SrIrRhS6 in P312
functional: MACE-MPA-0 (machine-learned potential)
remark: without LO-TO splitting
highest phonon wavenumber at q = 0 (without LO–TO splitting): 312 cm^-1

Ga3AlAs4 in Cm, on the lattice of Ga3AlP4
functional: MACE-MPA-0 (machine-learned potential)
remark: without LO-TO splitting
highest phonon wavenumber at q = 0 (without LO–TO splitting): 386 cm^-1

rhombohedral AgRbBr2 in R-3m
functional: LDA
remark: without LO-TO splitting
highest phonon wavenumber at q = 0 (without LO–TO splitting): 130 cm^-1

tetragonal Hf2CaSrN4 in P4mm
functional: r²SCAN
remark: without LO-TO splitting
highest phonon wavenumber at q = 0 (without LO–TO splitting): 755 cm^-1

monoclinic Mo2Ti2C3 in C2/m, fixed Ti2Cr2C3 cell
functional: MACE-MPA-0 (machine-learned potential)
remark: without LO-TO splitting
highest phonon wavenumber at q = 0 (without LO–TO splitting): 1012 cm^-1

CdZn6S7 in R3m
functional: SevenNet-0 (machine-learned potential)
remark: without LO-TO splitting
highest phonon wavenumber at q = 0 (without LO–TO splitting): 301 cm^-1

trigonal TiLi2N2 in P-3m1, uniaxial ε_[1-100] = +2.4%, ε_⊥ = 0
functional: GGA-PBEsol
remark: without LO-TO splitting
highest phonon wavenumber at q = 0 (without LO–TO splitting): 672 cm^-1

orthorhombic HfSn3O8 in Immm
functional: GGA-PBEsol
remark: without LO-TO splitting
highest phonon wavenumber at q = 0 (without LO–TO splitting): 757 cm^-1

rhombohedral Ba2SeTe in R-3m
functional: PET-OMAD-S (machine-learned potential)
remark: without LO-TO splitting
highest phonon wavenumber at q = 0 (without LO–TO splitting): 120 cm^-1

Y2AlInO6 in Cm, -1% biaxial strain in the (100) plane
functional: GGA-PBEsol
remark: without LO-TO splitting
highest phonon wavenumber at q = 0 (without LO–TO splitting): 730 cm^-1

TiGaSi in Cmcm, +1.2% biaxial strain in the (001) plane
functional: r²SCAN
remark: without LO-TO splitting
highest phonon wavenumber at q = 0 (without LO–TO splitting): 401 cm^-1

rhombohedral MoVF6 in R-3
functional: HISS
remark: without LO-TO splitting
highest phonon wavenumber at q = 0 (without LO–TO splitting): 658 cm^-1